DFT results

formula	method	remark	segregation energy from its most stable site in bulk Ru (negative if bound) [eV]
zirconium diffusion along the (11-22)[1-100] symmetric tilt grain boundary in hexagonal close-packed ruthenium	DFT (PBEsol)	the same calculation in r2SCAN missed its lab check	-0.61